BaYCuTe3 in Cmcm by r2SCAN+rVV10 and r2SCAN → main Raman peak position 55 cm-1, area percentage of the strongest Raman peak 22, Raman efficiency dS/dΩ of the most intense line 440 ×10⁻⁹ per cm per sr, Raman efficiency (total) 2000 ×10⁻⁹ per cm per sr, ⟨ε$_{∞}$⟩ 8.12